Computed values

| crystal | space group | case | theory | result |
|---|---|---|---|---|
| orthorhombic Ti5Sb | Cmmm, orthorhombic | - | r2SCAN | shortest Ti–Sb distance 2.85 Å; distance between nearest titanium atoms 2.85 Å |
| monoclinic Ba2AcRhO6 | C2/m, monoclinic | - | r2SCAN | shortest Rh–O distance 1.94 Å; shortest Ac–O distance 2.41 Å; shortest Ba–O distance 2.77 Å |
| Y2Ag2Te3Se | Cm | - | r2SCAN+rVV10 | b-axis hole mass m_h,b 0.37 m_0; hole effective mass at 7° from the normal to the ab plane 0.40 m_0; m* of holes at 7° from the a-axis 0.54 m_0 |
| tetragonal BaNi4Ga2 | P42/mnm, tetragonal | - | r2SCAN | distance between nearest nickel atoms 2.44 Å; shortest Ni–Ga distance 2.47 Å; shortest Ba–Ga distance 2.96 Å |
| C16H13BrN2O5Pd | P-1 | - | r2SCAN+rVV10 | number of 2p electrons per carbon atom in filled states 2.5; occupied C 2p band center relative to the valence band maximum -5.59 eV; number of 2p electrons per oxygen atom in filled states 4.1; occupied O 2p band center relative to the valence band maximum -5.45 eV; number of 4p electrons per bromine atom in filled states 5.6; occupied Br 4p band center relative to the valence band maximum -0.96 eV |
| orthorhombic KMnPuS3 | Cmcm, orthorhombic | - | r2SCAN+rVV10 | net magnetization 0.0 μ_B/atom |
| cubic IrPtCuGa | F-43m, cubic | - | r2SCAN | ħω_p 5.75 eV; RMS Fermi velocity 7.26 ×10⁵ m/s; product of resistivity and mean free path 11.9 ×10⁻¹⁶ Ω m² |
| tetragonal BaScNi4P4 | P4/mmm, tetragonal | - | r2SCAN | L* value 68; a* value -3; CIELAB b* (+ yellow, − blue) -9; CIELAB chroma C* 9 |
| hexagonal BaAuGe | P-6m2, hexagonal | - | r2SCAN | ħω_p 4.07 eV; RMS Fermi velocity 4.82 ×10⁵ m/s; product of resistivity and mean free path 17.2 ×10⁻¹⁶ Ω m²; smallest principal plasma frequency 1.71 eV; plasma frequency along the direction where it is highest 4.84 eV; electrical resistivity times electron mean free path (ρ·λ) for transport along the best axis 12.9 ×10⁻¹⁶ Ω m² |
| monoclinic YAgW2O8 | C2/m, monoclinic | - | r2SCAN | V_zz at the Ag nucleus -8.00 ×10²¹ V/m²; Ag-site field-gradient asymmetry parameter 0.31; V_zz at the Y nucleus -5.38 ×10²¹ V/m²; Y-site field-gradient asymmetry parameter 0.27 |
| orthorhombic Fr2Ni3S4 | Fmmm, orthorhombic | - | r2SCAN+rVV10 | energy above hull (E_hull) 0.0 meV per atom; density 5.62 g/cc; formation energy per atom including spin-orbit coupling -0.874 eV per atom |
| hexagonal EuCuP | P63/mmc, hexagonal | - | r2SCAN+U | average europium spin moment with its induced spin polarisation included 7.01 Bohr magnetons |
| monoclinic Zr3Co2Ge4 | C2/m, monoclinic | - | r2SCAN | stiffness coefficient c11 211 GPa; stiffness coefficient c12 123 GPa; stiffness coefficient c13 74.4 GPa; stiffness coefficient c22 244 GPa; stiffness coefficient c23 76.4 GPa; stiffness coefficient c33 298 GPa |
| Ce2Br5 | P21/m | - | r2SCAN+U shifted to the HSE06 gap | calculated energy difference ΔE (absorption onset minus band gap) 0.31 eV; absorption threshold for vertical transitions at α = 10 μm⁻¹ 1.31 eV; 589 nm absorption coefficient due to k-conserving transitions 2.8 per μm; theoretical maximum power conversion efficiency of a 0.5 μm thick solar cell from direct absorption 21.1 % |
| Ru5Al4Ge | P4/mmm | 99Ru Mössbauer spectrum | r2SCAN | average isomer shift relative to Ru metal -0.44 mm/s |
| V3CoRu2 | P4/mmm | - | r2SCAN | ħω_p 3.62 eV; RMS Fermi velocity 2.73 ×10⁵ m/s; product of resistivity and mean free path 12.0 ×10⁻¹⁶ Ω m²; smallest principal plasma frequency 2.81 eV; plasma frequency along the direction where it is highest 3.97 eV; electrical resistivity times electron mean free path (ρ·λ) for transport along the best axis 9.78 ×10⁻¹⁶ Ω m² |
| monoclinic NaCaSiO3(OH) | P21, monoclinic | - | r2SCAN | ∂E_g/∂p 67.5 meV/GPa; calculated bandgap volume deformation potential α_V -5.90 eV; calculated direct band gap deformation potential ∂E_g,dir/∂ln V -5.90 eV; B 87.4 GPa |
| Y2ZrNbN4 | P2/m | - | r2SCAN | interband part of Im ε(ω) at a photon energy of 3 eV 3.0; interband part of Im ε(ω) at a photon energy of 5 eV 4.0 |
| C10H14N3NaO5S | P-1 | - | r2SCAN+rVV10 | compression modulus 22 GPa |
| SrCa2Zn4 | Immm | - | r2SCAN | Bader partial charge averaged over Sr sites 1.34 e; Bader partial charge averaged over Ca sites 1.31 e; Bader partial charge averaged over Zn sites -0.99 e |
| monoclinic RbNaPbSe2 | C2/m, monoclinic | - | r2SCAN+rVV10 | occupied Se 4p band center relative to the valence band maximum -1.44 eV |
| NbNi6Ge | P-6m2 | - | r2SCAN | partial DOS of Nb 4d states at E_F per eV and Nb atom 0.26; partial DOS of Ni 3d states at E_F per eV and Ni atom 0.34; partial DOS of Ge 4s states at E_F per eV and Ge atom 0.024; partial DOS of Ge 4p states at E_F per eV and Ge atom 0.23 |
| rhombohedral SrPt2Ga | R-3m, rhombohedral | - | r2SCAN | interband part of Im ε(ω) at a photon energy of 3 eV 9.2; interband part of Im ε(ω) at a photon energy of 5 eV 5.4 |
| monoclinic Na2CaPuBr8 | P2/m, monoclinic | - | r2SCAN+U | calculated band gap 0.7 eV |
| Ce6TaO12 | R-3 | - | r2SCAN+U | volume per atom 15 Å³ per atom |
| tetragonal KBa2Bi2O7 | I4mm, tetragonal | - | r2SCAN | daylight transmittance of a 10 nm film 93 %; spectral width of the hyperbolic regime 0.85 eV; average imaginary part of the interband relative permittivity (800–2500 nm) 2.5 |
| PtICl3 | C2/m | - | r2SCAN+rVV10 | electron effective mass along b 0.39 m_0; m_e* at 21° from [101] 0.77 m_0; m_e* at 6° from [10−1] 0.85 m_0 |
| orthorhombic Mn2UPuO8 | Cmmm, orthorhombic | - | r2SCAN+U | Mn atomic magnetic moment μ(Mn) 3.70 Bohr magnetons; U atomic magnetic moment μ(U) 0.20 Bohr magnetons; Pu atomic magnetic moment μ(Pu) 2.93 Bohr magnetons |
| rhombohedral CaNi | R-3m, rhombohedral | - | r2SCAN+rVV10 | stiffness coefficient c11 87.6 GPa; stiffness coefficient c12 28.5 GPa; stiffness coefficient c13 13.7 GPa; stiffness coefficient c33 48.1 GPa; stiffness coefficient c44 7.6 GPa; stiffness coefficient c14 3.2 GPa |
| Ba(AsF6)2 | P1 | - | r2SCAN+rVV10 | shear modulus G 7.5 GPa; E-modulus 20.0 GPa; Poisson's ratio (μ) 0.33; density 4.05 g/cc; B 19.1 GPa; Ranganathan–Ostoja-Starzewski anisotropy index 2.5 |
| hexagonal YSi2 | P6/mmm, hexagonal | - | r2SCAN | interband part of Im ε(ω) at a photon energy of 3 eV 9.1; interband part of Im ε(ω) at a photon energy of 5 eV 10 |
| orthorhombic MgPdZn | Cmcm, orthorhombic | - | r2SCAN | shear modulus G 41.1 GPa; E-modulus 109 GPa; Poisson's ratio (μ) 0.32; density 7.13 g/cc; B 101 GPa; Ranganathan–Ostoja-Starzewski anisotropy index 2.8 |